| formula | symmetry | case | functional | remark | energy of formation [eV per atom] | expt. |
|---|---|---|---|---|---|---|
| Ta₅AgIn₄ | P4/mmm | - | LDA | doubtful: it includes the strain energy of another functional's geometry | 0.2 | - |
| TaWSi | P-62m | - | PET-OMat-S (machine-learned potential) | - | -0.4 | - |
| K₃LuH₂F₄ | C2/m | - | HSE | - | -2.4 | - |
| RbMgBiCl₆ | P312 | - | PBEsol+D3(BJ) | doubtful: it relaxed to a cell whose proportions differ from the given one's by over 8% | -1.7 | - |
| Cr2Fe | P-3m1 | - | r²SCAN | - | 0.3 | - |
| YTaGe | P4/nmm | - | HSE | - | -0.7 | - |
| Y₄Pb₃Si₅ | C2 | - | HSE | - | -0.3 | - |
| Ti2NbCu3 | Amm2 | - | GGA-PBEsol | - | 0.1 | - |
| Ca₃Y₃As₂PS₃ | Cm | - | HSE | - | -2.0 | - |
| Cu2B2SSe3 | C2 | C2 order with 42% unlike pairs | MACE-MPA-0+D3(BJ) (machine-learned potential) | - | -0.2 | - |
| HfTaGe | I4/mmm | - | MACE-MPA-0 (machine-learned potential) | - | -0.5 | - |
| NbMoSiC₃ | P3m1 | ordered P3m1 structure with 36% unlike-atom pairs | GGA-PBEsol | - | 0.2 | - |
| Ni₆Ga₂Cd | C2/m | - | PET-OMat-S (machine-learned potential) | - | -0.1 | - |
| SnAl₂C | R-3m | - | RPA@r2SCAN | - | -0.1 | - |
| Li₂O | I4₁/amd | - | RPA@r2SCAN | - | -1.7 | Li2O (cubic, Fm-3m): formation enthalpy = -2.066 eV/atom (298.15 K) |
| ScCuZnAl | F-43m | - | r²SCAN | - | -0.4 | - |
| Hg₂Zn₃S₄Te | R3m | - | GGA-PBEsol | - | -0.5 | - |
| Cr₃W₆Mo₂ | C2/m | - | r2SCAN+rVV10 | doubtful: it includes the strain energy of another functional's geometry | 0.2 | - |
| LuNiP₂ | P4/nmm | - | r²SCAN | - | -1.0 | - |
| InSbSe₃ | Cmc2₁ | - | rev-vdW-DF2 | - | -0.4 | - |
| Hf₅Ag₃ | P4/mmm | - | N12 | - | 0.0 | - |
| SrBi₂TiO₆ | R3 | - | r²SCAN | - | -2.3 | - |
| BaRu₂SiP | I4mm | - | BLYP | doubtful: it includes the strain energy of another functional's geometry | -0.7 | - |
| Ru2Co5Ni | I4/mmm | - | PET-OMat-S (machine-learned potential) | - | 0.2 | - |